Simulation summary

amorphous TiO2 with 4.1 OH per nm², reaction O-[C6H11]* + Ru(EtCp)2 → O-Ru(EtCp)* + [C6H11]EtCp (Ru(EtCp)2 = bis(ethylcyclopentadienyl)ruthenium) at a full inhibitor layer of 3-hexyne (bound by hexyne + H* → C6H11*; 2.7 per nm²), less one molecule per cell,, 1.46 nm² cell, gas at 10 Pa | transition-state theory on rev-vdW-DF2//r2SCAN+rVV10 (remark: not checked against measurements; an unconfirmed saddle; one patch of a glass that a learned potential made; with estimated vibrations) | log10 of the net turnover frequency in s⁻¹ at 150 °C, neglecting competing reactions: -18.8 | log10 of the net turnover frequency in s⁻¹ at 250 °C, neglecting competing reactions: -14.9 | log10 of the net turnover frequency in s⁻¹ at 350 °C, neglecting competing reactions: -12.5